{"formula": "Pt2P", "sg": "I4/mcm", "case": "on the lattice of Ni2P", "xc": "r²SCAN", "DOS within ~0.4 eV of E_F [states/eV per atom]": 0.382}
{"formula": "ordered HfSe0.5S0.5", "sg": "P-3m1, no. 164", "case": "on the lattice of Ti2SeS", "xc": "GGA-PBEsol", "DOS within ~0.4 eV of E_F [states/eV per atom]": 0.351}
{"formula": "Ce2PdIn8", "sg": "P4/mmm", "case": "+3% uniaxial strain along [100]", "xc": "mTASK", "DOS within ~0.4 eV of E_F [states/eV per atom]": 0.602, "degree of spin polarisation around E_F [%]": 36.96, "maximum atom-resolved spin moment [Bohr magnetons]": 0.910}
{"formula": "AlAuSr", "sg": "Pnma, no. 62", "xc": "rMS-RPBEl", "DOS within ~0.4 eV of E_F [states/eV per atom]": 0.462}